DFT results

| compound | symmetry | system | method | strain energy per atom [meV/atom] | shear stress τ [GPa] |
|---|---|---|---|---|---|
| HfGeO4 | #65 | under +3.6% shear between [001] and [100] | BLYP | 7.163 | 5.472 |